crystal, system, functional, remark, result
bare p(2x2) Si(100) slab with buckled Si–Si dimers, "band of the symmetric C-H stretch of CH3 bonded to C (4 modes per cell) at the reacting site after the step Hf(NEtMe)4 → Hf(NEtMe)3* + NEtMe*, cell area 1.2 nm²", rev-vdW-DF2, the product may have lower forms, harmonic vibrational frequency (intensity-weighted average) 2927 cm^-1
α-cristobalite SiO2(101) with 4.9 single silanols per nm², "band of the Si-O stretch of OH bonded to Si (mixed with the motion of the slab's own bonds; the higher in wavenumber of 2 such; one mode per cell) at the reacting site after the step O-SiH2I* + H2O → O-SiH2(OH)* + HI (earlier: SiH2I2 binds at O-H and loses I as HI), 1.6 nm² cell", rev-vdW-DF2, such values missed their lab check in r2SCAN+rVV10; the product may have lower forms, harmonic vibrational wavenumber ν̃ 920 cm^-1